Calculated properties

| Formula | Symmetry | System | Theory | Remark | Result |
|---|---|---|---|---|---|
| YGaN₂ (yttrium gallium nitride) | P4̄m2, no. 115 | biaxially strained by -3% in the (001) plane, cell otherwise fixed | PET-OMAD-S (machine-learned potential) | - | strain-induced change in total energy 27.28 meV per atom; average in-plane stress (tensile positive) -10.38 GPa |
| GeSi3 | Fmm2 | +2% uniaxial strain along [100], other dimensions held | DFT (PBEsol) | - | strain-induced change in total energy 4.596 meV per atom; uniaxial tensile stress (negative in compression) 3.250 GPa |
| rock-salt calcium sulfide | Fm3̄m, no. 225 | biaxial ε∥ = +1.6%, (111) plane | DFT-LDA | - | strain-induced change in total energy 4.093 meV per atom; average in-plane stress (tensile positive) 1.917 GPa |
| GeSSe | P3m1 | -1% uniaxial strain along [0001] | DFT-LDA | - | strain-induced change in total energy 0.218 meV per atom; uniaxial tensile stress (negative in compression) -0.368 GPa |
| wurtzite germanium carbide | P6₃mc, no. 186 | biaxially strained by +2% in the (0001) plane, cell otherwise fixed | GFN1-xTB (tight binding) | - | strain-induced change in total energy 12.04 meV per atom; average in-plane stress (tensile positive) 7.428 GPa |
| ZnTe | F-43m | +1% biaxial strain in the (001) plane | PET-OMAD-S (machine-learned potential) | - | strain-induced change in total energy 1.065 meV per atom; average in-plane stress (tensile positive) 0.608 GPa |
| ordered Ga₀.₅Al₀.₅Sb | P4̄m2, no. 115 | biaxially strained by +2.25% in the (001) plane, cell otherwise fixed | DFT (PBEsol) | - | strain-induced change in total energy 10.14 meV per atom; average in-plane stress (tensile positive) 2.435 GPa |
| tetragonal PTO | - | biaxially strained by +2.4% in the (001) plane, cell otherwise fixed | DFT (PBEsol) | - | strain-induced change in total energy 14.22 meV per atom; average in-plane stress (tensile positive) 7.116 GPa |
| ordered Mg₀.₅Zn₀.₅O | P6̄m2, no. 187 | biaxial ε∥ = +1%, (0001) plane | rigid-ion Morse (force field) | - | strain-induced change in total energy 1.849 meV per atom; average in-plane stress (tensile positive) 2.616 GPa |
| ordered Mg₀.₇₅Zn₀.₂₅O | P4/mmm, no. 123 | biaxial ε∥ = -0.8%, (001) plane | rigid-ion Morse (force field) | - | strain-induced change in total energy 1.275 meV per atom; average in-plane stress (tensile positive) -2.781 GPa |
| vacancy-ordered double perovskite cesium hexachlorotitanate | - | biaxial ε∥ = -0.8%, (001) plane | DFT (r2SCAN) | - | strain-induced change in total energy 0.439 meV per atom; average in-plane stress (tensile positive) -0.165 GPa |
| zinc selenide | - | biaxial ε∥ = -2%, (111) plane | DFT (PBE) | - | strain-induced change in total energy 7.314 meV per atom; average in-plane stress (tensile positive) -2.515 GPa |
| ordered Mg₀.₅Zn₀.₅Se | R3̄m, no. 166 | [112̄0]–[0001] shear strain: +1.12% | SevenNet-l3i5 (machine-learned potential) | - | strain-induced change in total energy 0.077 meV per atom; τ 0.112 GPa |
| InGaAlN₃ (indium gallium aluminum nitride) | P3m1, no. 156 | biaxially strained by -2.4% in the (0001) plane, cell otherwise fixed | PET-MAD-S 1.6+D3(BJ) (machine-learned potential) | - | strain-induced change in total energy 20.01 meV per atom; average in-plane stress (tensile positive) -11.42 GPa |
| low quartz (silica) | - | uniaxial strain ε = +2.4% along [0001] | PET-MAD-S 1.6 (machine-learned potential) | - | strain-induced change in total energy 2.285 meV per atom; uniaxial tensile stress (negative in compression) 2.412 GPa |
| Au | Fm-3m | +1% biaxial strain in the (001) plane | DFT (PBEsol) | doubtful | strain-induced change in total energy -0.482 meV per atom |
| cubic boron arsenide | F4̄3m, no. 216 | biaxial ε∥ = +2.25%, (001) plane | GFN1-xTB (tight binding) | - | strain-induced change in total energy 12.71 meV per atom; average in-plane stress (tensile positive) 6.676 GPa |
| gallium arsenide | - | uniaxially strained by +2.4% along [110], zero transverse strain | DFT (PBEsol) | - | strain-induced change in total energy 4.863 meV per atom; uniaxial tensile stress (negative in compression) 2.990 GPa |
| alpha-aluminium fluoride | R3̄c, no. 167 | biaxial ε∥ = +1.5%, (0001) plane | BLYP | doubtful | strain-induced change in total energy 1.746 meV per atom; average in-plane stress (tensile positive) 2.042 GPa |
| anatase (titanium dioxide) | - | biaxial ε∥ = -1%, (001) plane | GFN1-xTB (tight binding) | - | strain-induced change in total energy 1.406 meV per atom; average in-plane stress (tensile positive) -2.191 GPa |
| potassium tetrabromoplatinate(II) | P4/mmm, no. 123 | biaxial ε∥ = -1%, (001) plane | DFT (r2SCAN) | - | strain-induced change in total energy 0.769 meV per atom; average in-plane stress (tensile positive) -0.333 GPa |
| ordered ZnS₀.₅Te₀.₅ | P4̄m2, no. 115 | biaxially strained by +3.6% in the (001) plane, cell otherwise fixed | PET-OMat-S (machine-learned potential) | - | strain-induced change in total energy 21.83 meV per atom; average in-plane stress (tensile positive) 3.616 GPa |
| Cu | Fm-3m | -1.5% biaxial strain in the (001) plane | SevenNet-0 (machine-learned potential) | - | strain-induced change in total energy 2.190 meV per atom; average in-plane stress (tensile positive) -2.070 GPa |
| LiF | Fm-3m | -1% biaxial strain in the (111) plane | DFT (PBEsol) | - | strain-induced change in total energy 1.347 meV per atom; average in-plane stress (tensile positive) -1.839 GPa |